First-principles data

compound	symmetry	theory	result	measured
CoAs	Pnma	DFT (r2SCAN)	crystal density 8.41 g/cm^3; signed distance to the hull of all other phases (positive above) 17 meV per atom; cohesive energy 3.99 eV per atom; DOS at the Fermi level 0.35 per eV per atom	density = 8.22 g/cm³ (300 K)
sodium metasilicate	Cmc2_1	DFT (r2SCAN)	crystal density 2.65 g/cm^3; cohesive energy 5.11 eV per atom	density = 2.614 g/cm³
U3WO9(OH)3	R3	r2SCAN+U	crystal density 7.22 g/cm^3	-
MnPdTe	F-43m	DFT (r2SCAN)	crystal density 7.61 g/cm^3; cohesive energy 3.66 eV per atom; DOS at the Fermi level 0.02 per eV per atom	-
LiAgGa2Te4	I-4	r2SCAN+rVV10	crystal density 5.34 g/cm^3; signed distance to the hull of all other phases (positive above) 0 meV per atom; cohesive energy 3.12 eV per atom	-
LiTi3N	Pm-3m	DFT-PBE	crystal density 3.86 g/cm^3; signed distance to the hull of all other phases (positive above) 186 meV per atom; cohesive energy 5.15 eV per atom; DOS at the Fermi level 0.71 per eV per atom	-
Pb2RuI6	P2_1/c	r2SCAN+rVV10	crystal density 6.90 g/cm^3; signed distance to the hull of all other phases (positive above) 47 meV per atom; cohesive energy 2.89 eV per atom	-
Ba2H3PO4(HPO3)2	P1	DFT (r2SCAN)	crystal density 3.31 g/cm^3; signed distance to the hull of all other phases (positive above) 25 meV per atom; cohesive energy 4.84 eV per atom	-